Calculated properties

* NH₂N(ads) → NH₂(ads) + N(ads) on the Ru(101̄5) surface: harmonic transition-state theory on r2SCAN+rVV10//rev-vdW-DF2 (remark: the same calculation in rev-vdW-DF2 missed its lab check on barriers) log10 of the forward rate constant in s⁻¹ (200 °C) 10.6, log10 of the forward rate constant in s⁻¹ (300 °C) 11.0, log10 of the forward rate constant in s⁻¹ (400 °C) 11.3, log10 of the backward rate constant in s⁻¹ (300 °C, per site at unit coverages) -8.5
* Si-Si bond breaking by a pair of HF molecules in water for silicon modeled as a Si(SiH₃)F₂-SiH₃ cluster, 3 additional explicit water molecules, 1 M preassociated etchant, associative pathway: ωB97M-V/C-PCM//B3LYP-D4 (remark: this method missed its lab check; the change with temperature is unreliable) log10 of the Eyring rate per bond in s⁻¹ (80 °C, 1 mol/L of preassociated etchant) -4.3
* InN(0001)-(2×2)-In_ad, clean surface, reaction SiH4(g) → SiH3* + H* (dissociative adsorption; SiH3 goes to the In adatom and H to the In rest atom) at an adatom and the nearest rest atom (bare In and bare In), surface cell area 1.30 nm²: HSE06-D3(BJ)//r2SCAN+rVV10 (remark: not checked against measurements; other bonds change too) reaction energy (from the separated reactants to the product) -0.93 eV
* amorphous Si3N4 with 4.3 NH2 and 4.3 NH per nm², carrying the product of Ru(tmm)(CO)3 → Ru(tmm)(CO)2* + CO, reaction Ru(tmm)(CO)2* + H2 → Ru(tmm)(CO)2(H2) (which leaves the surface), 1.16 nm² slab cell, gas phase at 10 Pa: transition-state theory on optB88-vdW//r2SCAN+rVV10 (remark: not checked against measurements; a higher saddle may lie on the way; its edge-sharing tetrahedra may be unusually reactive; one patch of a glass that a learned potential made; the slab has a lower form) log10 of the net rate per site in s⁻¹, ignoring competing reactions (150 °C) -5.6, log10 of the net rate per site in s⁻¹, ignoring competing reactions (250 °C) -3.7, log10 of the net rate per site in s⁻¹, ignoring competing reactions (350 °C) -2.3, log10 of the net rate per site in s⁻¹, ignoring competing reactions (450 °C) -1.3
* aluminum (110) surface, bare before adsorption, with 8.9 × 10¹⁴ O atoms/cm² adsorbed, surface unit cell of 0.90 nm²: r2SCAN+rVV10 (remark: a rebuilt layer, which a real surface needn't reach; from a provisional projection) mean ICOHP of the intact back bonds to Al before the modification (lifted surface Al bonded to 4 O of the added atoms) -2.05 eV, mean ICOHP of the intact back bonds to Al after the modification (lifted surface Al bonded to 4 O of the added atoms) -0.83 eV
* TiBr₂(ads) → TiBr(ads) + Br(ads) on Si-terminated C54-phase TiSi₂(111): r2SCAN+rVV10//rev-vdW-DF2 (remark: this method puts whole depositions too far uphill) reaction energy (each species adsorbed separately) 0.17 eV
* 4H-SiC(0001) surface with each topmost Si atom capped by one H atom, O atom (in OH; bonded to H, and to Si of the surface; donating an H bond to O) of reacted H2O2 (split into OH (with H from the slab, on Si) and H2O (with no bond to the surface)), adsorbate coverage of 1.02 per nm²: r2SCAN ΔSCF on r2SCAN+rVV10 geometries (remark: other products may be lower) core-level O 1s binding energy (from the vacuum level of the adsorbate-free surface, calibrated to one measured line) 536.60 eV
* regular Hf–O bond near the interface between amorphous In₂O₃ and amorphous HfO₂ on top of it, 2.0 Å into the amorphous HfO2 from interface 1, total charge 0, reaction: among the atoms of Hf-O + HF, a step that breaks In-O, In-O, In-O, In-O, In-O, Hf-O, Hf-O, Hf-F, Hf-O, Hf-O and Hf-F and forms In-O, In-O, In-O, In-O, Hf-O, Hf-O, Hf-F, Hf-F, Hf-O and Hf-O: RPBE + transition-state theory with a kT/h prefactor (remark: one path at one site in one model; a more direct path may be much lower; may include a change elsewhere in the stack; not checked against measurements) log10 of the forward rate per second (at 125 °C) -5.2, log10 of the forward rate per second (at 400 °C) 2.4, log10 of the reverse rate per second (at 125 °C) 0.0, log10 of the reverse rate per second (at 400 °C) 5.5
* calcium- and niobium-codoped wurtzite GaN, with 33.3% and 16.7% of cation sites occupied, respectively, stress-free, Ga₂₄Ca₁₆Nb₈N₄₈ SQS supercell, one configuration: DFT-r2SCAN (remark: not checked against measurements) static permittivity perpendicular to c (at fixed strain) 13.55, static permittivity along c (at fixed strain) 17.36
* an adlayer of atomic P on Ir(111), 1.03 nm² cell: rev-vdW-DF2 (remark: the surface itself rearranges; at best metastable in rev-vdW-DF2) mean formation energy per adsorbate (16.5 per nm², against PH3(g) and H2(g)) -0.91 eV
* (111) facet of In₂O₃ in the bixbyite structure, hydroxylated to 3.4 bridging OH per nm², surface O atom (bonded to 4 In; 2.2 Å below the surface's top heavy atom; one of 3 alike): r2SCAN ΔSCF on r2SCAN+rVV10 geometries core-level O 1s binding energy (from the vacuum level, calibrated to one measured line) 533.57 eV, core-level O 1s binding-energy shift (relative to the substrate's own line) -0.30 eV, initial-state part of the O 1s shift (relative to the substrate's own line) -0.44 eV, final-state (screening) part of the O 1s shift (relative to the substrate's own line) 0.14 eV
* gaseous CoCp(CO), name: carbonyl(cyclopentadienyl)cobalt: CCSD(T)//ωB97X-D3(BJ) (remark: a ground state's spin is unsure) adiabatic ionization energy 7.42 eV
* (102) twin boundary in MnP-type NiSi: DFT-PBEsol (remark: not checked against measurements) grain boundary energy 0.639 J/m²
* strained Si(001)-2x1:H (+3.0% in-plane, negative for compression), reaction Ge2H6(g) + H* → GeH3* + GeH4(g) (exchange with a surface group; the molecule's Ge atom gives one of its own H atoms to the leaving group, and takes the surface's) at a surface Si atom, surface cell area 2.51 nm²: transition-state theory on ωB97M-V//r2SCAN+rVV10 with a CCSD(T) cluster correction (remark: not checked against measurements) log10 of the rate constant of crossing the barrier in s⁻¹ (from the adsorbed state, 800 °C) 5.3, log10 of the rate constant of crossing the barrier in s⁻¹ (from the adsorbed state, 1000 °C) 6.7
* gaseous norbornadiene, name: bicyclo[2.2.1]hepta-2,5-diene: binary-encounter-Bethe (BEB) theory on Hartree-Fock orbitals with an ωB97M-V threshold (remark: not checked against measurements) electron-impact ionization rate coefficient (Maxwellian electrons, kT = 2 eV) 5.1e-16 m³/s, electron-impact ionization rate coefficient (Maxwellian electrons, kT = 3 eV) 3.6e-15 m³/s, electron-impact ionization rate coefficient (Maxwellian electrons, kT = 5 eV) 2.1e-14 m³/s, electron-impact ionization rate coefficient (Maxwellian electrons, kT = 10 eV) 1.1e-13 m³/s
* Tl₂Pt₃ (P6₃/mmc), after r2SCAN structural relaxation: DFT-HSE06 ballistic conductance per area (across the (0001) plane) 0.0664 ×10¹⁵ S/m², ballistic conductance per area (across the (10-10) plane) 0.0763 ×10¹⁵ S/m², ballistic conductance per area (across the (11-20) plane) 0.0781 ×10¹⁵ S/m², ballistic conductance per area (across the (10-11) plane) 0.0814 ×10¹⁵ S/m²
* the (311) twin boundary in C11b WSi2: DFT-PBEsol (remark: not checked against measurements) work of separation 3.66 J/m²
* AlN, Si at the N position, total magnetic moment 2 μB for q = +3 and 3 μB for q = +2: HSE06 + one-dimensional multiphonon theory (remark: one charge is never the lowest (negative U); the spin is unsure; a lower electronic state was found; one vibration describes it poorly; other routes probably dominate; depends on where the coupling is taken; such values missed their lab check badly, and real capture can be far faster) direct multiphonon capture cross-section at 300 K (electron capture at charge +3) 2.4e-23 cm², direct multiphonon capture cross-section at 150 K (electron capture at charge +3) 2.8e-23 cm², direct multiphonon capture cross-section at 450 K (electron capture at charge +3) 4.2e-23 cm², direct multiphonon capture coefficient at 300 K (electron capture at charge +3) 5e-16 cm³/s, activation energy of the capture cross-section near 300 K (electron capture at charge +3) 0.02 eV
* formation of Mo(NH)Cl₂* and Cl* from Mo(NH)Cl₃* on the Mo/N-terminated β-Mo₂N(001) slab: r2SCAN+rVV10//rev-vdW-DF2 (remark: the same calculation in rev-vdW-DF2 missed its lab check; the program warned about an electronic state) activation barrier from the adsorbed reactant 0.46 eV
* Hf₀.₂₅Zr₀.₇₅O₂ in the tetragonal P42/nmc phase with 6.25% germanium substitution on the cation sublattice, stress-free, Zr₂₃Hf₇Ge₂O₆₄ SQS supercell, one configuration: r2SCAN+rVV10 volume per cation site 33.34 Å³
* Ni₂Si (Pnma), O in an interstitial position, O at its preferred site, with 2 Si and 4 Ni in its coordination shell: DFT-r2SCAN shortest O-Si distance 1.75 Å, shortest O-Ni distance 2.05 Å, distance of O from the nearest ideal Si site 1.60 Å
* cubic CeO₂, As at the O position: DFT-r2SCAN distance from the As atom to its nearest neighbour, O (charge +7) 1.87 Å, displacement of the As atom from the lattice site (charge +7) 0.01 Å, distance from the As atom to its nearest neighbour, O (charge +5) 1.77 Å, displacement of the As atom from the lattice site (charge +5) 0.40 Å, distance from the As atom to its nearest neighbour, O (charge +3) 1.80 Å, displacement of the As atom from the lattice site (charge +3) 0.44 Å
* H interstitial in amorphous In-Sn-Zn-O (In:Sn:Zn = 3:1:2), 145-atom model no. 1: HSE06 + transition-state theory with r2SCAN prefactors (remark: a learned potential made the glass; the activation energy is too high, to judge by measurements) log10 of the defect's diffusivity in cm²/s (charge +1, at 100 °C) -17.8, log10 of the defect's diffusivity in cm²/s (charge +1, at 200 °C) -14.6, log10 of the defect's diffusivity in cm²/s (charge +1, at 300 °C) -12.4, log10 of the defect's diffusivity in cm²/s (charge +1, at 400 °C) -10.9
* wurtzite GaN with B on 4.17% of the cation sites, (0001) film at -3% biaxial strain, one quasi-random Ga46B2N48 cell, single domain: DFT-r2SCAN (remark: not checked against measurements) elastic constant C11 426 GPa, elastic constant C12 182 GPa, elastic constant C13 111 GPa, elastic constant C33 473 GPa, elastic constant C44 95 GPa